Calculated properties

Q: What does r²SCAN+rVV10 give for PtTl2Br4Cl2 (C2/m)?
A: The electrons per atom (filled shells, Tl 6s) is 2.0, the band centre from the valence band top (filled shells, Tl 6s) is -3.04 eV, the electrons per atom (filled shells, Tl 6p) is 0.8, the electrons per atom (filled shells, Pt 5d) is 8.2, the band centre from the valence band top (filled shells, Pt 5d) is -3.53 eV and the electrons per atom (filled shells, Br 4p) is 5.2.

Task: estimate the r²SCAN+rVV10 result for BiPbFrCl6 (P312).
Answer: electrons per atom (filled shells, Cl 3p) 5.5 and band centre from the valence band top (filled shells, Cl 3p) -1.56 eV

Task: estimate the DFT-r2SCAN result for Zn3Pd8La3 (C2/m).
Answer: electrons per atom (filled shells, La 5d) 2.1, band centre from the Fermi level (filled shells, La 5d) -2.71 eV, electrons per atom (filled shells, La 4f) 0.2, band centre from the Fermi level (filled shells, La 4f) -2.29 eV, electrons per atom (filled shells, Pd 4d) 9.4 and band centre from the Fermi level (filled shells, Pd 4d) -2.99 eV

Task: estimate the DFT-r2SCAN result for Ga2InPdSc4 (R-3m).
Answer: electrons per atom (filled shells, Sc 3d) 1.8, band centre from the Fermi level (filled shells, Sc 3d) -2.04 eV, electrons per atom (filled shells, Pd 4d) 9.3, band centre from the Fermi level (filled shells, Pd 4d) -3.59 eV, electrons per atom (filled shells, In 5s) 1.2 and band centre from the Fermi level (filled shells, In 5s) -6.27 eV

Task: estimate the r²SCAN+rVV10 result for C15H8ClNO2 (P-1).
Answer: electrons per atom (filled shells, N 2p) 3.0, band centre from the valence band top (filled shells, N 2p) -6.74 eV, electrons per atom (filled shells, Cl 3p) 5.1 and band centre from the valence band top (filled shells, Cl 3p) -3.89 eV

Task: estimate the r²SCAN+rVV10 result for Y3SbSe (Pnma).
Answer: electrons per atom (filled shells, Se 4p) 4.5 and band centre from the Fermi level (filled shells, Se 4p) -5.02 eV

Task: estimate the r²SCAN+rVV10 result for BiLi4K2Sb (Pmm2).
Answer: electrons per atom (filled shells, Sb 5s) 1.7, band centre from the valence band top (filled shells, Sb 5s) -8.31 eV, electrons per atom (filled shells, Sb 5p) 4.8 and band centre from the valence band top (filled shells, Sb 5p) -1.39 eV

Q: What does r²SCAN+rVV10 give for C16H18ClNO (P-1)?
A: The electrons per atom (filled shells, N 2p) is 3.1, the band centre from the valence band top (filled shells, N 2p) is -5.77 eV, the electrons per atom (filled shells, Cl 3p) is 5.1 and the band centre from the valence band top (filled shells, Cl 3p) is -4.08 eV.

Task: estimate the r²SCAN+rVV10 result for ThBaAs2 (R-3m).
Answer: electrons per atom (filled shells, Ba 5p) 6.0, band centre from the valence band top (filled shells, Ba 5p) -12.78 eV, electrons per atom (filled shells, Th 6d) 2.4, electrons per atom (filled shells, Th 5f) 0.5, band centre from the valence band top (filled shells, Th 5f) -0.81 eV and electrons per atom (filled shells, As 4s) 1.6

Q: What does r²SCAN+rVV10 give for BaZn2SnCl8 (P-3)?
A: The electrons per atom (filled shells, Ba 5p) is 6.0, the band centre from the valence band top (filled shells, Ba 5p) is -12.78 eV, the electrons per atom (filled shells, Zn 3d) is 10, the band centre from the valence band top (filled shells, Zn 3d) is -6.10 eV, the electrons per atom (filled shells, Sn 5s) is 2.0 and the band centre from the valence band top (filled shells, Sn 5s) is -4.48 eV.

Task: estimate the DFT-r2SCAN result for YScAuIn (F-43m).
Answer: electrons per atom (filled shells, In 5s) 1.3, band centre from the Fermi level (filled shells, In 5s) -5.96 eV, electrons per atom (filled shells, In 5p) 2.8 and band centre from the Fermi level (filled shells, In 5p) -2.13 eV

Task: estimate the DFT-r2SCAN result for Gd2Si2O7 (P21/c).
Answer: electrons per atom (filled shells, O 2p) 5.0 and band centre from the valence band top (filled shells, O 2p) -2.50 eV

Q: What does r²SCAN+rVV10 give for MnPSe3 (R-3)?
A: The electrons per atom (filled shells, Mn 3d) is 5.3, the band centre from the valence band top (filled shells, Mn 3d) is -2.83 eV, the electrons per atom (filled shells, P 3p) is 3.0, the electrons per atom (filled shells, Se 4p) is 4.5 and the band centre from the valence band top (filled shells, Se 4p) is -2.88 eV.

Q: What does DFT-r2SCAN give for Mo5Tl4O17 (P-1)?
A: The electrons per atom (filled shells, O 2p) is 4.7 and the band centre from the valence band top (filled shells, O 2p) is -2.73 eV.

Q: What does DFT-r2SCAN give for SnPdCa (P-62m)?
A: The electrons per atom (filled shells, Pd 4d) is 9.5, the band centre from the Fermi level (filled shells, Pd 4d) is -3.22 eV, the electrons per atom (filled shells, Sn 5s) is 1.6, the band centre from the Fermi level (filled shells, Sn 5s) is -7.39 eV, the electrons per atom (filled shells, Sn 5p) is 3.2 and the band centre from the Fermi level (filled shells, Sn 5p) is -2.62 eV.

Task: estimate the DFT-r2SCAN result for Cu4BaSi2 (Cmmm).
Answer: electrons per atom (filled shells, Ba 5p) 6.0, band centre from the Fermi level (filled shells, Ba 5p) -13.44 eV, electrons per atom (filled shells, Cu 3d) 9.7, band centre from the Fermi level (filled shells, Cu 3d) -3.35 eV, electrons per atom (filled shells, Si 3p) 3.6 and band centre from the Fermi level (filled shells, Si 3p) -2.83 eV